LaMnSiF in P4/nbm, #125; DFT (r2SCAN); misfit strain for the best symmetry-preserving match to Fe(001) 1.6 %; minimal coincident interface area (MCIA) with Fe(001) at 2% tolerance 33 Å²; epitaxial strain on Fe(001) (best simple symmetry-preserving lattice match) 1.6 %; ε_misfit on Fe(001) (best simple lattice match) 1.6 %